Calculated properties

formula & symmetry & case & theory & remark & result \\
\hline
cubic AlN (aluminium nitride) & F-43m & shear plane (111), shear direction [11-2], remaining stresses zero & RPBE & - & true shear stress (at 1.4% shear strain) 1.13 GPa; true shear stress (at 3.5% shear strain) 2.66 GPa; true shear stress (at 7% shear strain) 4.80 GPa; true shear stress (at 10.5% shear strain) 6.49 GPa; true shear stress (at 14% shear strain) 7.78 GPa; true shear stress (at 17.5% shear strain) 8.77 GPa \\
PtAl2 & Fm-3m & fluorite-type structure, in shear on (111) along [11-2], other stresses relaxed & DFT-PBEsol & - & true shear stress (at 1.4% shear strain) 0.55 GPa; true shear stress (at 3.5% shear strain) 1.41 GPa; true shear stress (at 7% shear strain) 3.01 GPa; true shear stress (at 10.5% shear strain) 4.81 GPa; true shear stress (at 14% shear strain) 6.23 GPa \\
cubic InAs (indium monoarsenide) & F-43m & sheared along [11-2] on the (111) plane with hydrostatic pressure held at 4 GPa, remaining stresses relaxed, stress and strain referenced to the hydrostatically compressed crystal & DFT-PBEsol & - & true shear stress (at 21% shear strain) 2.40 GPa; true shear stress (at 24.5% shear strain) 2.49 GPa; true shear stress (at 28% shear strain) 2.47 GPa; true shear stress (at 31.5% shear strain) 2.33 GPa \\
tetragonal NbAl3 (niobium trialuminide) & I4/mmm & D022 structure, shear on the (001) plane in the [110] direction, remaining stresses relaxed to zero & RPBE & - & true shear stress (at 1.4% shear strain) 1.41 GPa; true shear stress (at 3.5% shear strain) 3.48 GPa; true shear stress (at 7% shear strain) 6.82 GPa; true shear stress (at 10.5% shear strain) 9.89 GPa; true shear stress (at 14% shear strain) 12.5 GPa; true shear stress (at 17.5% shear strain) 14.5 GPa \\
InP (indium monophosphide) & F-43m & ordered alloy with C substituting for 1 of 8 P atoms, electrically neutral F-43m cell of In8P7C, shear loading along [11-2] on (111), fully relaxed apart from the imposed shear & DFT-PBEsol & - & true shear stress (at 1.4% shear strain) 0.29 GPa; true shear stress (at 3.5% shear strain) 0.72 GPa; true shear stress (at 7% shear strain) 1.37 GPa; true shear stress (at 10.5% shear strain) 1.95 GPa; true shear stress (at 14% shear strain) 2.46 GPa; true shear stress (at 17.5% shear strain) 2.88 GPa \\
tetragonal TiO2 (titanium(IV) oxide) & I41/amd & anatase, (001)[010] shear, remaining stresses relaxed to zero & DFT-r2SCAN & past the first instability in r2SCAN & true shear stress (at 21% shear strain) 6.25 GPa; true shear stress (at 24.5% shear strain) 6.62 GPa; true shear stress (at 26.2% shear strain) 6.50 GPa; true shear stress (at 28% shear strain) 5.93 GPa \\
MoP & P-6m2 & WC-type structure, in shear on (0001) along [2-1-10], other stresses relaxed & DFT-PBEsol & - & true shear stress (at 1.4% shear strain) 2.57 GPa; true shear stress (at 3.5% shear strain) 6.36 GPa; true shear stress (at 7% shear strain) 12.3 GPa; true shear stress (at 10.5% shear strain) 17.6 GPa; true shear stress (at 14% shear strain) 21.9 GPa; true shear stress (at 17.5% shear strain) 25.2 GPa \\
cubic HfN (hafnium(III) nitride) & Fm-3m & shear plane (111), shear direction [11-2], remaining stresses zero & RPBE & - & true shear stress (at 21% shear strain) 29.3 GPa; true shear stress (at 24.5% shear strain) 32.1 GPa \\
Cu6Sn5 & C2/c & η′-phase structure, axes b < c < a, β = 98°, in shear on (110) along [1-10], other stresses relaxed & DFT-r2SCAN & - & true shear stress (at 1.4% shear strain) 0.64 GPa; true shear stress (at 3.5% shear strain) 1.58 GPa; true shear stress (at 7% shear strain) 2.99 GPa; true shear stress (at 10.5% shear strain) 4.14 GPa; true shear stress (at 14% shear strain) 5.08 GPa; true shear stress (at 17.5% shear strain) 5.52 GPa \\
cubic AlP (aluminum monophosphide) & F-43m & shear plane (111), shear direction [11-2], remaining stresses zero & RPBE & - & true shear stress (at 42% shear strain) 6.68 GPa; true shear stress (at 45.5% shear strain) 6.42 GPa \\
cubic ScN (scandium(III) nitride) & Fm-3m & shear plane (001), shear direction [110], remaining stresses zero & DFT-r2SCAN & past the first instability in r2SCAN & true shear stress (at 21% shear strain) 28.9 GPa; true shear stress (at 24.5% shear strain) 29.9 GPa; true shear stress (at 28% shear strain) 29.4 GPa; true shear stress (at 31.5% shear strain) 27.8 GPa \\
monoclinic Ni3Sn4 & C2/m & Ni3Sn4-type structure, axes b < c < a, β = 105°, in shear on (001) along [010], other stresses relaxed & DFT-PBEsol & - & true shear stress (at 1.4% shear strain) 0.93 GPa; true shear stress (at 3.5% shear strain) 2.33 GPa; true shear stress (at 7% shear strain) 4.53 GPa; true shear stress (at 10.5% shear strain) 6.55 GPa; true shear stress (at 14% shear strain) 8.26 GPa; true shear stress (at 17.5% shear strain) 9.39 GPa \\